First-principles data

1. cubic Mg3LiNaTe4 (P-43m, cubic): HSEsol theoretical E_gap 3.10 eV
2. orthorhombic MoNbF8 (Cmmm, orthorhombic): r2SCAN+U mass density 4.42 g cm⁻³, formation energy ΔEcp relative to the most competing phases 130 meV atom⁻¹
3. rhombohedral PtCdCl6 (R-3, rhombohedral): r2SCAN+rVV10 atomic volume 22.5 A^3/atom
4. monoclinic NbCuS3 (C2/m, monoclinic): r2SCAN+rVV10 atomic volume 19.5 A^3/atom
5. Mg3Sc2Si3O12 (I-42d): the Bethe-Salpeter equation (on r2SCAN's bands) BSE binding energy of the lowest singlet exciton 1.707 eV, energy of the first bright exciton relative to the lowest singlet exciton 255 meV, energy spacing from the lowest singlet exciton (S1) to the first nondark one 79 meV, total oscillator strength of the lowest bright exciton 0.89 per nm³, oscillator strength f of the lowest-energy bright exciton, maximized over light polarization 1.3 per nm³, E(S1) − E(T1) 64.4 meV
6. orthorhombic BeRb2F4 (Fddd, orthorhombic): r2SCAN magnetization M 0.00 μB per atom
7. trigonal Nb2LiTe4 (P-3m1, trigonal): r2SCAN+D4 mass density 6.68 g cm⁻³, D(EF) 0.552 per eV per atom
8. monoclinic SbB3O6 (C2, monoclinic): r2SCAN+rVV10 G-modulus 44 GPa, modulus of elasticity in tension 108 GPa
9. monoclinic GaMnLiF7 (Cc, monoclinic), element: Li: r2SCAN+U average lithium binding energy Eb 6.27 eV per atom, average voltage for complete lithium deintercalation 6.27 V, Li-induced volumetric strain with respect to the empty framework 4.0 %, E_hull of the fully Li-depleted phase (that phase excluded from the hull) 98 meV atom⁻¹, voltage averaged over the extraction of all lithium 6.27 V
10. triclinic KHP2O6 (P1, triclinic): r2SCAN r2SCAN high-frequency relative permittivity 2.23
11. triclinic LaLiSi2S6 (P1, triclinic): r2SCAN formation energy per atom -1.30 eV per atom
12. hexagonal VS (P63/mmc, hexagonal): PBE formation energy per atom -0.90 eV per atom; vs experimental value: VS (phase not stated): formation enthalpy = -188 kJ/mol (298 K)
13. monoclinic NbInSr2O6 (P21/c, monoclinic): HSE06 theoretical smallest valence-to-conduction band separation at the same k-point 5.44 eV
14. monoclinic InAg2Li4 (C2/m, monoclinic): r2SCAN+rVV10 formation energy per atom -0.20 eV per atom
15. hexagonal AcHCl2 (P63/mmc, hexagonal): optB86b-vdW atomic volume 24.3 A^3/atom
16. Lu2BiO2 (I4/mmm): r2SCAN bulk modulus B0 81 GPa
17. triclinic W2AlRbO8 (P-1, triclinic): PBE0 theoretical smallest valence-to-conduction band separation at the same k-point 6.50 eV, mass density 5.69 g cm⁻³
18. orthorhombic RbGeBr3 (Pna21, orthorhombic): r2SCAN magnetization M 0.00 μB per atom
19. goethite (FeO(OH)) (Pnma), transition: Néel: r2SCAN+U fit to orders θCW (fit to energies of magnetic configurations) -751 K, spin-wave bandwidth (total-energy mapping method) 67 meV, spin-wave velocity (total-energy mapping) 22.6 km s⁻¹; vs experimental value: FeO(OH) (β, I4/m): Curie-Weiss temperature = -640 K
20. rhombohedral FeMn6CrTi4 (R-3m, rhombohedral): r2SCAN magnetization M 0.80 μB per atom
21. double perovskite FeMnLa2O6 (P21/c, monoclinic): r2SCAN+U site magnetic moment (max.) 3.92 Bohr magnetons, magnetisation μ0M 0.00 T, energy gain of the FM state over the most stable alternative spin configuration -72 meV per magnetic atom
22. TlWF7 (P3): r2SCAN mass density 5.47 g cm⁻³, formation energy ΔEcp relative to the most competing phases 24 meV atom⁻¹, cohesive energy per atom 4.51 eV per atom
23. C8H10O2S2 (P1): r2SCAN+D4 mass density 1.47 g cm⁻³, formation energy ΔEcp relative to the most competing phases 186 meV atom⁻¹
24. triclinic IrCoSr2O6 (P-1, triclinic): r2SCAN+U formation energy per atom -2.03 eV per atom